Computed values

| Crystal | Space group | Functional | Heat of formation [eV/atom] |
|---|---|---|---|
| rhodium cobalt palladium arsenide (RhCoPd2As2) | No. 115 | GGA-PBEsol | -0.41 |